Calculated properties

According to r²SCAN, RhAsS (space group P2_13) (remark: without LO-TO splitting) has a highest-frequency Γ mode without LO–TO splitting of 384 cm⁻¹.
According to PET-MAD-S 1.6 (machine-learned potential), In5N2As3 (space group Imm2) (remark: without LO-TO splitting) has a highest-frequency Γ mode without LO–TO splitting of 538 cm⁻¹.
At the r²SCAN level, NbTiSi2As2 (space group P4mm) (remark: without LO-TO splitting) shows a highest-frequency Γ mode without LO–TO splitting of 411 cm⁻¹.
At the r²SCAN+rVV10 level, Ti3Te5Se (space group R3) (remark: without LO-TO splitting) shows a highest-frequency Γ mode without LO–TO splitting of 275 cm⁻¹.
At the GGA-PBEsol level, Cu3AsTe2Se2 (space group C2) (remark: without LO-TO splitting) shows a highest-frequency Γ mode without LO–TO splitting of 221 cm⁻¹.
At the MACE-MPA-0 (machine-learned potential) level, Cd2CaGeSi (space group I4mm) (remark: without LO-TO splitting) shows a highest-frequency Γ mode without LO–TO splitting of 327 cm⁻¹.
According to PET-OMAD-S (machine-learned potential), Ga3In2N5 (space group R3m) (remark: without LO-TO splitting) has a highest-frequency Γ mode without LO–TO splitting of 687 cm⁻¹.
At the PET-OMAD-S (machine-learned potential) level, L12 AgCu3 (space group Pm-3m) (remark: without LO-TO splitting) shows a highest-frequency Γ mode without LO–TO splitting of 231 cm⁻¹.
At the GGA-PBEsol level, AlGaAsSb (space group Pmc2_1) (remark: without LO-TO splitting) shows a highest-frequency Γ mode without LO–TO splitting of 348 cm⁻¹.
At the PET-OMAD-S (machine-learned potential) level, AlInPAs (space group Pmm2) (lattice fixed to that of InGaPAs) (remark: without LO-TO splitting) shows a highest-frequency Γ mode without LO–TO splitting of 408 cm⁻¹.
At the SevenNet-l3i5 (machine-learned potential) level, Ni2Ti2GeSi (space group R3m) (remark: without LO-TO splitting) shows a highest-frequency Γ mode without LO–TO splitting of 331 cm⁻¹.
According to r²SCAN, WO3 (space group P21/c) (+2.4% shear strain between [001] and [010]) (remark: without LO-TO splitting) has a highest-frequency Γ mode without LO–TO splitting of 1071 cm⁻¹.
At the GGA-PBEsol level, Pb6SSe5 (space group C2/m) (-1% biaxial strain in the (100) plane) (remark: without LO-TO splitting) shows a highest-frequency Γ mode without LO–TO splitting of 170 cm⁻¹.
At the GGA-PBEsol level, YSH (space group P6_3/mmc) (lattice fixed to that of CeSH) (remark: without LO-TO splitting) shows a highest-frequency Γ mode without LO–TO splitting of 1032 cm⁻¹.
At the HSE06+D3 level, Bi4As2Se3 (space group P-3m1) (remark: without LO-TO splitting) shows a highest-frequency Γ mode without LO–TO splitting of 184 cm⁻¹.
According to GGA-PBEsol, löllingite (FeAs2) (under an applied pressure of 2 GPa) (remark: without LO-TO splitting) has a highest-frequency Γ mode without LO–TO splitting of 350 cm⁻¹.
At the r²SCAN+D3(BJ) level, PS (space group C2/c) (under an applied pressure of 4 GPa) (remark: without LO-TO splitting) shows a highest-frequency Γ mode without LO–TO splitting of 481 cm⁻¹.
According to PBEsol+D3, K5H4Br (space group Immm) (remark: without LO-TO splitting) has a highest-frequency Γ mode without LO–TO splitting of 722 cm⁻¹.
According to GGA-PBEsol, In4AuCuSc6 (space group I4/mmm) (ε_biax = +3% in the (001) plane, all other strains zero) (remark: without LO-TO splitting) has a highest-frequency Γ mode without LO–TO splitting of 222 cm⁻¹.
According to GGA-PBEsol, Zn2Hg3STe4 (space group Cm) (remark: without LO-TO splitting) has a highest-frequency Γ mode without LO–TO splitting of 287 cm⁻¹.
At the optB88-vdW level, Sr4As2HBr (space group R-3m) (remark: without LO-TO splitting) shows a highest-frequency Γ mode without LO–TO splitting of 640 cm⁻¹.
According to r²SCAN, AlCoMnTa (space group F-43m) (under an applied pressure of 4.5 GPa) (remark: without LO-TO splitting) has a highest-frequency Γ mode without LO–TO splitting of 354 cm⁻¹.
According to GGA-PBEsol, GaAl3AsSb3 (space group R3m) (+3% uniaxial strain along [1-100], other dimensions held) (remark: without LO-TO splitting) has a highest-frequency Γ mode without LO–TO splitting of 341 cm⁻¹.
According to PET-MAD-S 1.6 (machine-learned potential), Al5InAsSb5 (space group P3m1) (under biaxial strain of +1.5% in the (11-20) plane) (remark: without LO-TO splitting) has a highest-frequency Γ mode without LO–TO splitting of 345 cm⁻¹.